First-principles data

According to PBE+D3(BJ), hexagonal GaAuS2 in P-6m2 has a mass per unit volume of 5.934 g/cm^3, an avg. NN distance r_NN of 2.357 angstrom, an a-axis length of 3.820 angstrom, a lattice parameter c of 14.65 angstrom and an average distance from the Au site to its 4 nearest neighbors of 2.456 angstrom.
At the PBEsol level, orthorhombic CrMn2Cs3F12 in Amm2 shows a mass per unit volume of 4.255 g/cm^3, an avg. NN distance r_NN of 2.091 angstrom, an a-axis length of 3.927 angstrom, a unit cell dimension b of 16.61 angstrom, a lattice parameter c of 9.440 angstrom and an average distance from the Mn site to its 6 nearest neighbors of 1.920 angstrom.